r²SCAN predicts that the Y_Hf substitution in the TiN(001)/amorphous HfO₂/TiN(001) sandwich containing 5.2 extra O per nm² (2.8 Å from the outermost electrode layer at interface 1, site with 1 N + 7 O nearest neighbours, areal density 8.6×10¹³ cm⁻²) (remark: one site in one model; only its sign was checked against measurements) has a shift of the electron barrier (positive if the effective work function rises) of 0.12 eV.